Calculated properties

With r2SCAN, we obtain for Be2AlCN (P63/mmc) a net magnetic moment μ of 0.0 μB/atom.

With r2SCAN+rVV10, we obtain for BeGa2Te4 (I-4) a net magnetic moment μ of 0.0 μB/atom.

With r2SCAN, we obtain for Ag2Si2O5 (P21) a net magnetic moment μ of 0.0 μB/atom.

Calculations on Ti4Cd5N3 (#194) with r2SCAN yield a net magnetic moment μ of 0.0 μB/atom.

With r2SCAN, we obtain for LaTeBr (#62) a net magnetic moment μ of 0.0 μB/atom.

Calculations on alpha-SnS (Pnma) with r2SCAN yield a net magnetic moment μ of 0.0 μB/atom.

With r2SCAN+rVV10, we obtain for Ba4GeAs4 (#218) a net magnetic moment μ of 0.0 μB/atom.

Calculations on Mg2Rh2Al (#123) with r2SCAN yield a net magnetic moment μ of 0.0 μB/atom.

Calculations on Hg2Mo2O7 (#13) with r2SCAN yield a net magnetic moment μ of 0.0 μB/atom.

With r2SCAN, we obtain for NaMgAlF6 (#149) a net magnetic moment μ of 0.0 μB/atom.

With r2SCAN, we obtain for 2H-AuAlO2 (P63/mmc) a net magnetic moment μ of 0.0 μB/atom.

Calculations on NdRhIn2 (#63) with r2SCAN (remark: 4f moments left out) yield a net magnetic moment μ of 0.0 μB/atom.